(101) surface of low cristobalite (SiO₂) carrying 2.4 Me3SiO and 2.4 OH groups per nm², band of the antisymmetric Si-C stretch of CH3 bonded to Si (mixed with the rock of CH3 bonded to Si; one mode per cell) at the reacting site after the step O-H* + SiMe3(NMe2) → O-SiMe3* + HNMe2, simulation cell of 1.6 nm² / PBEsol (remark: such values missed their lab check in r2SCAN+rVV10; one of several forms of this termination; the product may have lower forms) / harmonic normal-mode frequency: 676 cm^-1
MgO (magnesium oxide) (space group Fm-3m), Ti-B pair (Ti_Mg–B_Mg), charge +3, Cs symmetry, local vibrational mode: the 2nd highest of 4 / PBEsol at r²SCAN's lattice (remark: its lab check passed, but had no case like this) / mode frequency (harmonic): 1135 cm^-1
amorphous InGaZnO₄ surface model (OH coverage = 6.9 nm⁻²), band of the O-H stretch of weakly hydrogen-bonded OH bonded to two Zn (one mode per cell) at the reacting site after the step O-H* + SiH3(NiPr2) → O-SiH3* + HNiPr2, simulation cell of 1.2 nm² / r²SCAN+rVV10 (remark: such values missed their lab check in r2SCAN+rVV10; one small patch, and a learned potential made the glass; the product may have lower forms) / harmonic normal-mode frequency: 3692 cm^-1 / vibrational wavenumber in the harmonic approximation with hydrogen exchanged for deuterium: 2688 cm^-1
β-Si₃N₄(0001) with NH₂ and NH coverages of 6.0 and 6.0 nm⁻², band of the Si-N stretch of NH2 bonded to Si (2 modes per cell) at the reacting site before the step N-H* + SiMe3Cl → N-SiMe3* + HCl, simulation cell of 1.5 nm² / rev-vdW-DF2 (remark: such values missed their lab check in r2SCAN+rVV10) / harmonic vibrational frequency (intensity-weighted average): 810 cm^-1